crystal & symmetry & case & theory & remark & result \\
\hline
BaPtBiO6 & P312 & - & TM & - & formation energy from the elements -1.28 eV/atom \\
TaVMo2 & No. 12 & - & PBEsol & - & Hill-averaged Poisson ratio 0.340; polycrystalline longitudinal sound velocity 5.556 km s⁻¹; transverse elastic wave velocity in the polycrystal 2.735 km s⁻¹; ΘD (elastic) 368.5 K \\
IrGe2 & No. 58 & - & r2SCAN & - & a-axis lattice constant 5.868 Å; unit cell dimension b 6.038 Å; lattice parameter c 2.902 Å; density ρ 10.90 g/cm3; average nearest-neighbor distance 2.493 Å \\
Rb3CuI2 & No. 71 & +0.5% biaxial strain in the (001) plane & HSE06 & - & d_max from Rb to its first coordination shell 3.722 Å; out-of-plane strain normal to (001) -0.399 % \\
KAuSe2O8 & No. 2 & - & r2SCAN & doubtful: the cell's symmetry or starting geometry may have kept it from a lower structure & atomic volume 17.6 Å3/atom \\
ordered Ru2ZnSn0.5Ge0.5 & No. 123 & - & r2SCAN & - & formation energy from the elements -0.10 eV/atom \\
ordered CdS0.125Se0.875 & No. 156 & - & HSE06 & - & computed bandgap energy 1.59 eV \\
W2N & P63/mmc & +3% biaxial strain in the (10-10) plane & r2SCAN & - & density of states N(E) averaged over approximately EF ± 0.2 eV 0.552 states/eV per atom; ΔE vs. the undeformed cell 38.79 meV atom⁻¹; mean in-plane normal stress in the tension-positive convention 15.69 GPa \\
ZnSnSb2 & No. 122 & - & HSE06 & - & formation energy from the elements -0.13 eV/atom \\
CaCdCu4 & No. 216 & - & PET-MAD-S 1.6 (machine-learned potential) & - & polycrystalline longitudinal sound velocity 4.162 km s⁻¹; transverse elastic wave velocity in the polycrystal 2.184 km s⁻¹; ΘD (elastic) 292.6 K \\
delafossite InCuO2 & No. 166 & - & vdW-DF & - & computed bandgap energy 0.50 eV \\
MnCuZn6 & P4/mmm & +1% biaxial strain in the (001) plane & r2SCAN & - & a-axis lattice constant 4.000 Å; lattice parameter c 6.793 Å; density ρ 7.803 g/cm3; average nearest-neighbor distance 2.608 Å; shortest bond length from Zn to its first coordination sphere 2.592 Å; d_max from Zn to its first coordination shell 2.829 Å \\